| crystal | space group | case | method | result |
|---|---|---|---|---|
| tetragonal Rb2PoI6 | I4/m | - | DFT (PBEsol) | lattice constant a 7.954 Å; c-axis lattice parameter 12.24 Å; theoretical density 4.894 g/cm3; mean nearest-neighbour (NN) spacing 3.167 Å |
| orthorhombic scandium gallium aluminum nitride ScGaAl2N4 | Pmm2 | - | r2SCAN meta-GGA | lattice constant a 3.195 Å; b-axis length 6.405 Å; c-axis lattice parameter 4.535 Å; theoretical density 4.020 g/cm3; mean nearest-neighbour (NN) spacing 1.933 Å; shortest bond length from Al to its first coordination sphere 1.908 Å |
| MgZnO2 | I41/amd | - | r2SCAN meta-GGA | lattice constant a 4.228 Å; c-axis lattice parameter 8.517 Å; theoretical density 5.309 g/cm3; mean nearest-neighbour (NN) spacing 2.096 Å; shortest bond length from O to its first coordination sphere 2.090 Å; first-shell O bond distance (max.) 2.169 Å |
| orthorhombic strontium calcium magnesium phosphide SrCaMgP2 | Cmc2_1 | - | r2SCAN meta-GGA | lattice constant a 4.270 Å; b-axis length 16.60 Å; c-axis lattice parameter 7.031 Å; theoretical density 2.851 g/cm3; mean nearest-neighbour (NN) spacing 2.737 Å |
| monoclinic GeSiCSn | Cc | at p = 5 GPa | HSE06 hybrid DFT | lattice constant a 7.393 Å; b-axis length 7.394 Å; c-axis lattice parameter 6.071 Å; theoretical density 5.644 g/cm3; mean nearest-neighbour (NN) spacing 2.087 Å; shortest bond length from Si to its first coordination sphere 1.897 Å |
| trigonal Mo3S3Se2Te | P3m1 | +1.6% [1-100] uniaxial strain | r²SCAN+D3(BJ) | lattice constant a 3.310 Å; c-axis lattice parameter 19.15 Å; theoretical density 6.178 g/cm3; mean nearest-neighbour (NN) spacing 2.482 Å; shortest bond length from S to its first coordination sphere 2.406 Å; first-shell S bond distance (max.) 2.442 Å |
| AuIn3As2Te2 | P-4m2 | at 6 GPa | r2SCAN meta-GGA | lattice constant a 4.288 Å; c-axis lattice parameter 12.28 Å; theoretical density 6.961 g/cm3; mean nearest-neighbour (NN) spacing 2.606 Å; shortest bond length from In to its first coordination sphere 2.580 Å; first-shell In bond distance (max.) 2.741 Å |
| Na2CaHfTe4 | P2/m | -1.6% biaxial strain in the (001) plane | HSE06 hybrid DFT | lattice constant a 7.491 Å; b-axis length 4.234 Å; c-axis lattice parameter 7.927 Å; theoretical density 5.356 g/cm3; mean nearest-neighbour (NN) spacing 3.009 Å; shortest bond length from Te to its first coordination sphere 2.887 Å |
| MgWRh2 | P4/mmm | - | r2SCAN meta-GGA | lattice constant a 2.874 Å; c-axis lattice parameter 7.150 Å; theoretical density 11.64 g/cm3; mean nearest-neighbour (NN) spacing 2.694 Å; shortest bond length from W to its first coordination sphere 2.682 Å; first-shell W bond distance (max.) 2.874 Å |
| tetragonal silver mercury lead telluride Ag2HgPbTe4 | I-42m | - | r2SCAN meta-GGA | lattice constant a 6.554 Å; c-axis lattice parameter 12.98 Å; theoretical density 6.757 g/cm3; mean nearest-neighbour (NN) spacing 2.799 Å |
| monoclinic RbPBr6 | C2/m | - | HSE06 hybrid DFT | lattice constant a 11.19 Å; b-axis length 8.035 Å; c-axis lattice parameter 8.461 Å; theoretical density 3.301 g/cm3; mean nearest-neighbour (NN) spacing 2.506 Å; angle β between the conventional lattice vectors a and c 128.0 ° |
| tetragonal calcium rhodium nickel silicide CaRhNiSi2 | I-4m2 | +2.4% [110] uniaxial strain | r2SCAN meta-GGA | lattice constant a 4.025 Å; c-axis lattice parameter 9.882 Å; theoretical density 5.352 g/cm3; mean nearest-neighbour (NN) spacing 2.496 Å; shortest bond length from Ni to its first coordination sphere 2.353 Å; first-shell Ni bond distance (max.) 2.353 Å |
| cubic cesium lithium aluminum chloride Cs2LiAlCl6 | Fm-3m | - | r2SCAN meta-GGA | lattice constant a 10.10 Å; theoretical density 3.307 g/cm3; mean nearest-neighbour (NN) spacing 2.633 Å; shortest bond length from Li to its first coordination sphere 2.693 Å; first-shell Li bond distance (max.) 2.693 Å |
| LuHCl | R-3m | - | r²SCAN+D3(BJ) | lattice constant a 3.607 Å; c-axis lattice parameter 26.89 Å; theoretical density 6.954 g/cm3; mean nearest-neighbour (NN) spacing 2.298 Å |
| Ti2Ta3WC3 | P3m1 | - | DFT (PBEsol) | lattice constant a 3.051 Å; c-axis lattice parameter 14.54 Å; theoretical density 12.16 g/cm3; mean nearest-neighbour (NN) spacing 2.140 Å |
| InSbS4 | P2/m | -0.5% uniaxial strain along [010] | HSE06+D3 | lattice constant a 6.041 Å; b-axis length 3.629 Å; c-axis lattice parameter 6.373 Å; theoretical density 4.335 g/cm3; mean nearest-neighbour (NN) spacing 2.515 Å; shortest bond length from In to its first coordination sphere 2.592 Å |